Simulation summary

formula  space group  case  functional  remark  result
ordered TiMo0.5W0.5Ge2Si2  C2  -  LDA  -  density of states N(E) averaged over approximately E_F ± 0.4 eV 0.384 states/eV per atom
PtPdGeSi  Pmn2_1  -  MACE-MPA-0 (machine-learned potential)  without LO-TO splitting  maximum zone-center phonon frequency (no LO-TO splitting) 340 1/cm
AgBaF3  Pm-3m  -  SevenNet-l3i5 (machine-learned potential)  -  atomic volume 19.4 Å³ per atom
PbGe2SeTe2  P3m1  neutral point defect Ge_{Pb}, supercell of 24 atoms  PBEsol  -  calculated largest E_g near the Fermi energy 0.431 eV; calculated electronic gap between occupied and empty levels 0.431 eV
SnSi2Ge3  P3m1  neutral point defect Sn_{i}, 24-atom supercell, elemental reference states  r2SCAN  doubtful: it includes the strain energy of another functional's geometry  formation enthalpy 4.46 eV
ordered RuGe0.25Si0.75  R3  neutral point defect V_{Ru} (next to 2 Ge, 6 Ru and 5 Si), 32-atom supercell, elemental reference states  rev-vdW-DF2  doubtful: it includes the strain energy of another functional's geometry  formation enthalpy 0.96 eV
Bi5SbTe9  -  two-dimensional structure  PBEsol+D3  doubtful: it includes the strain energy of another functional's geometry  E_f -0.09 eV per atom
FeAg3  Pm-3m  -  PBE  not the ground state; doubtful  enthalpy of mixing ΔH_mix with respect to pure Fm-3m silver and Fm-3m iron 320.8 meV per atom
TaPbS2  P6_3/mmc  -  r²SCAN+rVV10  doubtful  density of states N(E) averaged over approximately E_F ± 0.4 eV 0.339 states/eV per atom
ordered Mg0.2Hg0.8S  I-4m2  (100) slab, d_slab = 8.3 Å  PBEsol  -  surface energy per unit area 0.29 J/m²
InGa2Se2S  Cm  two-dimensional structure, N = 2 layers  PBE  doubtful  electron affinity χ 3.96 eV
NbMo5  Cmmm  -  PBEsol  -  density of states N(E) averaged over approximately E_F ± 0.2 eV 0.546 states/eV per atom
ordered Ge0.375Sn0.375Si0.25  Cm  -  PBE  -  K_0 51 GPa
PbMgSeTe  R3m  point defect Ga_{Pb}, 1-in-7 replacement  PET-OMat-S (machine-learned potential)  -  substitutional energy 0.67 eV
CaHgF4  Cmmm  (100) surface, 10.9 Å film  HSE06@PBE  -  IP 9.38 eV
LiAg2  P-3m1  (0001) slab, d_slab = 13.6 Å  PBE  -  vacuum work function 3.98 eV
Ti3CN2  P-3m1  neutral point defect B_{i}, supercell of 24 atoms  PBEsol  -  maximum atomic displacement in the host lattice 0.452 Å
Mg6CuSb  Amm2  point defect Cd_{Mg} (next to 2 Cu and 10 Mg), with 4.17% cadmium  r2SCAN  -  density of states N(E) averaged over approximately E_F ± 0.4 eV 0.297 states/eV per atom
Hf3S5Se  -  point defect As_{S} (site 1 of 2) in a sheet, with 20% arsenic  SCAN  doubtful  vacuum work function 6.33 eV
HfSSe  P2/m  two-dimensional structure, N = 3 layers  optB88-vdW  -  cleavage energy 0.42 J/m²
cubic AlP  -  neutral point defect Cu_{i}, 54-atom supercell, P-rich conditions  PBEsol  doubtful  formation enthalpy 1.37 eV
FeCoNi  I4mm  (100) slab, d_slab = 3.7 Å  r2SCAN  -  net spin moment 1.88 μ_B/atom
K5Ba2Sb3  I4/mmm  (100) slab, d_slab = 5.8 Å  PBEsol  -  surface energy per unit area 0.25 J/m²
AlBP2  Cm  -  PBE  -  atomic volume 15.9 Å³ per atom